r2SCAN+rVV10 predicts that Pd2Sb (Cmc21) has a mass per unit volume of 10.69 g/cc, an energy above the convex hull of competing phases of -3 meV atom⁻¹, a cohesive energy of 4.35 eV/atom and an electronic density of states at the Fermi level N(E_F) of 0.23 per eV per atom. Measurements on it find a density of 10.694 g/cm³ (naldrettite, calculated from X-ray cell). r2SCAN meta-GGA predicts that Bi15Gd16SbO48 (No. 146) has a mass per unit volume of 8.54 g/cc and a cohesive energy of 5.42 eV/atom. r2SCAN meta-GGA gives Ti5GeN4 (P63/mmc) a mass per unit volume of 5.68 g/cc, an energy above the convex hull of competing phases of 13 meV atom⁻¹, a cohesive energy of 6.33 eV/atom and an electronic density of states at the Fermi level N(E_F) of 0.45 per eV per atom. r2SCAN meta-GGA predicts that Be8CrSi7As12P4 (No. 1) has a mass per unit volume of 3.78 g/cc, an energy above the convex hull of competing phases of 47 meV atom⁻¹ and a cohesive energy of 3.87 eV/atom. r2SCAN meta-GGA predicts that the Fe-Co compound Fe5Co (No. 65) has a mass per unit volume of 8.13 g/cc, an energy above the convex hull of competing phases of 5 meV atom⁻¹, a cohesive energy of 4.76 eV/atom and an electronic density of states at the Fermi level N(E_F) of 0.54 per eV per atom. r2SCAN+rVV10 gives MgScAlO4 (P21/m) a mass per unit volume of 3.54 g/cc, an energy above the convex hull of competing phases of 36 meV atom⁻¹ and a cohesive energy of 6.47 eV/atom. r2SCAN+U gives BaV4O9 (P2/c) a mass per unit volume of 4.79 g/cc and an energy above the convex hull of competing phases of 7 meV atom⁻¹. r2SCAN meta-GGA predicts that the Ca-Pd-Cd compound Ca2Pd2Cd (No. 71) has a mass per unit volume of 5.95 g/cc, an energy above the convex hull of competing phases of -22 meV atom⁻¹, a cohesive energy of 3.36 eV/atom and an electronic density of states at the Fermi level N(E_F) of 0.40 per eV per atom. r2SCAN meta-GGA gives the Mn-Sn compound Mn3Sn2 (No. 62) a mass per unit volume of 7.24 g/cc, an energy above the convex hull of competing phases of -17 meV atom⁻¹, a cohesive energy of 3.30 eV/atom and an electronic density of states at the Fermi level N(E_F) of 0.58 per eV per atom. r2SCAN meta-GGA predicts that BiV3O9 (bismuth vanadium oxide) (No. 20) has a mass per unit volume of 4.22 g/cc, an energy above the convex hull of competing phases of 44 meV atom⁻¹ and a cohesive energy of 5.49 eV/atom. r2SCAN meta-GGA predicts that the Ti-Zn-Ga compound TiZnGa2 (No. 123) has a mass per unit volume of 7.07 g/cc, an energy above the convex hull of competing phases of -8 meV atom⁻¹, a cohesive energy of 3.37 eV/atom and an electronic density of states at the Fermi level N(E_F) of 0.26 per eV per atom. r2SCAN meta-GGA gives K2ZnSnSe4 (potassium zinc tin selenide) (No. 121) a mass per unit volume of 4.36 g/cc, an energy above the convex hull of competing phases of -1 meV atom⁻¹ and a cohesive energy of 3.07 eV/atom. r2SCAN+rVV10 predicts that TaMgLaCaO6 (No. 4) (treated as non-magnetic) has a mass per unit volume of 6.53 g/cc and a cohesive energy of 6.83 eV/atom. r2SCAN meta-GGA predicts that the Sr-Ni compound SrNi3 (No. 166) has a mass per unit volume of 7.11 g/cc, an energy above the convex hull of competing phases of 77 meV atom⁻¹, a cohesive energy of 3.89 eV/atom and an electronic density of states at the Fermi level N(E_F) of 0.74 per eV per atom. r2SCAN+rVV10 gives WV3Te7Se (No. 160) a mass per unit volume of 7.15 g/cc, an energy above the convex hull of competing phases of 128 meV atom⁻¹, a cohesive energy of 3.97 eV/atom and an electronic density of states at the Fermi level N(E_F) of 0.11 per eV per atom. r2SCAN meta-GGA predicts that Sc2Hf2N3 (C2/m) has a mass per unit volume of 8.78 g/cc, an energy above the convex hull of competing phases of 65 meV atom⁻¹, a cohesive energy of 6.84 eV/atom and an electronic density of states at the Fermi level N(E_F) of 0.28 per eV per atom. r2SCAN+U gives NiV2O6 (P-1) a mass per unit volume of 4.36 g/cc and an energy above the convex hull of competing phases of 0 meV atom⁻¹. r2SCAN meta-GGA predicts that the Y-Pd-Au compound YPd7Au4 (No. 123) has a mass per unit volume of 13.56 g/cc, an energy above the convex hull of competing phases of 21 meV atom⁻¹, a cohesive energy of 4.22 eV/atom and an electronic density of states at the Fermi level N(E_F) of 0.25 per eV per atom. r2SCAN+U predicts that Co7HgSr16Te8O48 (No. 2) has a mass per unit volume of 6.15 g/cc and an energy above the convex hull of competing phases of 9 meV atom⁻¹. r2SCAN meta-GGA predicts that L21 AlVCo2 has a mass per unit volume of 6.95 g/cc, an energy above the convex hull of competing phases of -81 meV atom⁻¹, a cohesive energy of 4.87 eV/atom and an electronic density of states at the Fermi level N(E_F) of 0.28 per eV per atom. r2SCAN+rVV10 gives Heusler InPt2Sc a mass per unit volume of 13.18 g/cc, an energy above the convex hull of competing phases of 16 meV atom⁻¹, a cohesive energy of 5.78 eV/atom and an electronic density of states at the Fermi level N(E_F) of 0.42 per eV per atom. r2SCAN+rVV10 gives PbFCl-type CaClF a mass per unit volume of 3.11 g/cc, an energy above the convex hull of competing phases of -44 meV atom⁻¹ and a cohesive energy of 5.07 eV/atom. r2SCAN+D4 predicts that Sb2S (No. 11) has a mass per unit volume of 4.73 g/cc, an energy above the convex hull of competing phases of 122 meV atom⁻¹ and an electronic density of states at the Fermi level N(E_F) of 0.02 per eV per atom. r2SCAN meta-GGA gives Pr15LaI16O80 (No. 5) a mass per unit volume of 5.52 g/cc and an energy above the convex hull of competing phases of 58 meV atom⁻¹. DFT (PBEsol) gives the Nb-Cu compound Nb2Cu (No. 69) a mass per unit volume of 8.90 g/cc, an energy above the convex hull of competing phases of 47 meV atom⁻¹ and an electronic density of states at the Fermi level N(E_F) of 0.62 per eV per atom. r2SCAN meta-GGA gives Sc3IrSi3 (scandium iridium silicide) (No. 62) a mass per unit volume of 5.73 g/cc, an energy above the convex hull of competing phases of -14 meV atom⁻¹, a cohesive energy of 5.78 eV/atom and an electronic density of states at the Fermi level N(E_F) of 0.48 per eV per atom. r2SCAN+rVV10 predicts that the Mn-Rh-In compound MnRh4In3 (No. 123) has a mass per unit volume of 10.70 g/cc, an energy above the convex hull of competing phases of 0 meV atom⁻¹, a cohesive energy of 4.85 eV/atom and an electronic density of states at the Fermi level N(E_F) of 0.19 per eV per atom. r2SCAN+rVV10 predicts that TbB (Cmcm) has a mass per unit volume of 7.71 g/cc, an energy above the convex hull of competing phases of 6 meV atom⁻¹ and an electronic density of states at the Fermi level N(E_F) of 0.62 per eV per atom. r2SCAN meta-GGA predicts that Cu2ScTe3 (C2/m) has a mass per unit volume of 6.08 g/cc, an energy above the convex hull of competing phases of 7 meV atom⁻¹, a cohesive energy of 3.75 eV/atom and an electronic density of states at the Fermi level N(E_F) of 0.39 per eV per atom. r2SCAN+rVV10 gives KInTe2 (potassium indium telluride) (No. 122) a mass per unit volume of 4.35 g/cc, an energy above the convex hull of competing phases of 75 meV atom⁻¹ and a cohesive energy of 2.94 eV/atom. r2SCAN meta-GGA predicts that the La-Pt-Ga compound LaPt4Ga6 (No. 187) has a mass per unit volume of 11.68 g/cc, an energy above the convex hull of competing phases of 8 meV atom⁻¹, a cohesive energy of 4.81 eV/atom and an electronic density of states at the Fermi level N(E_F) of 0.37 per eV per atom. r2SCAN meta-GGA predicts that Er2RhAl4Ge2 (erbium rhodium aluminum germanide) (No. 139) has a mass per unit volume of 6.81 g/cc, an energy above the convex hull of competing phases of -40 meV atom⁻¹ and an electronic density of states at the Fermi level N(E_F) of 0.22 per eV per atom.